DFT results

compound  space group  functional  surface energy [J/m²]
(301) Fe<sub>4</sub>NiPt<sub>2</sub>Ga surface  I4/mmm, tetragonal  r²SCAN  2.14
(100) Sc<sub>3</sub>RuC<sub>4</sub> surface  Immm, orthorhombic  r²SCAN  2.26